crystal; space group; system; theory; remark; Fermi contact term of the ¹¹⁹Sn hyperfine interaction [MHz]; ¹¹⁹Sn dipolar hyperfine coupling T (A∥ = a_iso + 2T) [MHz]
rutile SnO2; P4_2/mnm, tetragonal; Cd_Sn, charge 0, spin 1, about D2h symmetry, nucleus: Sn with 6 O at 2.04 to 2.07 Å, 2.04 Å from the atom with the most spin, mean of 2 alike; DD-PBE0 on HSE06 geometries; the isotropic part lacks core polarization; 156; 0.61